Calculated properties

With r2SCAN+rVV10, we obtain for an unsupported 6-cation-layer (001) slab cleaved from ferroelectric o-ZrO2 (Pca21) (bulk polarization along c, 1×2 supercell, OH⁻ on the positive termination and H⁺ on the negative one, each at a coverage of 3 per 53 Å² cell) (remark: not checked against measurements; includes the effect of the field from its faces' net charge) an excess stress per face along the cell's 5.06 Å edge (positive if tensile) of 1.64 N/m, an excess stress per face perpendicular to the cell's 5.06 Å edge (positive if tensile) of 0.79 N/m and a magnitude of the shear excess stress per face along the cell's 5.06 Å edge of 1.40 N/m.